Hg2AsI2 (P-1), external pressure of 6 GPa; r2SCAN+D3(BJ); longest distance from I to its first shell of neighbours 2.747 Å; change in volume -17.72 %
GaBrI2 (C2/m), external pressure of 4.5 GPa; HSE06+D3; longest distance from I to its first shell of neighbours 2.463 Å; change in volume -27.71 %
ICl3 (P-1); HSE06+D3; longest distance from I to its first shell of neighbours 2.356 Å
Li2TeIBr5 (Cm), +2% [100] uniaxial strain; HSE06+D3; longest distance from I to its first shell of neighbours 3.039 Å; mean transverse strain -0.508 %
GaCl2I (C2/m), external pressure of 3 GPa; HSE06+D3; longest distance from I to its first shell of neighbours 2.450 Å; change in volume -23.42 %
LuBrI2 (P2_1/m), biaxially strained by -1.5% in the (010) plane; r2SCAN+D3(BJ); longest distance from I to its first shell of neighbours 3.026 Å; strain normal to the (010) plane 0.344 %
LaIBr2 (Cmc21), +1% uniaxial strain along [100]; r2SCAN+D3(BJ); longest distance from I to its first shell of neighbours 3.370 Å; mean transverse strain -0.328 %
LiSn2I5 (C2), +2% uniaxial strain along [100]; r2SCAN; longest distance from I to its first shell of neighbours 3.441 Å; mean transverse strain -0.399 %
In2SrI4 (C2/m), biaxially strained by -2.4% in the (010) plane; r2SCAN+rVV10; longest distance from I to its first shell of neighbours 3.607 Å; strain normal to the (010) plane 2.146 %
Ba4PI4Br (C2/m), biaxially strained by -0.8% in the (100) plane; r2SCAN; longest distance from I to its first shell of neighbours 3.630 Å; strain normal to the (100) plane 0.276 %